When monoclinic Zn$_{2}$Cr$_{2}$O$_{7}$ (Cm) is calculated with r2SCAN+U, the electron effective mass along a direction 8° from [10$\bar{1}$] is 2.8 m_0, the electron effective mass along a direction 7° from [101] is 6.1 m_0 and the electron effective mass along the b axis is 15 m_0.